Simulation summary

| Crystal | Space group | System | Theory | Theoretical band gap [eV] | experiment |
|---|---|---|---|---|---|
| Co3 Fe4 Ni1 | Pmmm, orthorhombic | - | SCAN+rVV10 | 0.00 | - |
| Ru6 V5 Zn1(010) | Cmmm, orthorhombic | 6.3-Å-thick slab | DFT-HSE06 | 0.00 | - |
| La2 P1 Sb2 Sc2 | I4/mmm, tetragonal | - | DFT-r2SCAN | 0.00 | - |
| V6Mo2Mn | C2/m | (010) surface, 4.3 Å film | WC | 0.00 | - |
| Pd1 Sn1 | P6_3/mmc, hexagonal | - | DFT-r2SCAN | 0.00 | Pd1 Sn1 (B31, Pnma): band gap 0 eV (a metal, no gap) |
| Ga5 P4 Sb1(010) | Cm, monoclinic | 7.9-Å-thick slab | HSE12 | 2.01 | - |
| Ga1 Pd2 Pt3 | C2/m, monoclinic | - | HISS | 0.00 | - |
| Al1 B4 Ca2 Ga3 O14 | R3, rhombohedral | - | SCAN | 4.61 | - |